Calculated properties

[transition-state theory on ωB97M-V//r2SCAN+rVV10] non-crystalline Si3N4 with 4.3 surface NH2 and 4.3 surface NH per square nanometer, reaction N-H* + Ru(EtCp)2 → N-Ru(EtCp)* + EtCpH (Ru(EtCp)2 = bis(ethylcyclopentadienyl)ruthenium) at a full inhibitor layer of CF3COOH (bound by CF3COOH + NH2* → C2O2F3* + NH3; 3.4 per nm²), less one molecule per cell,, 1.16 nm² surface unit cell, gas-phase pressure of 10 Pa (remark: not checked against measurements; its edge-sharing tetrahedra may be unusually reactive; one patch of a glass that a learned potential made; the slab has a lower form; with estimated vibrations): log10 of the net rate per site in s⁻¹, ignoring competing reactions (150 °C) = -29.5, log10 of the net rate per site in s⁻¹, ignoring competing reactions (250 °C) = -24.2, log10 of the net rate per site in s⁻¹, ignoring competing reactions (350 °C) = -20.5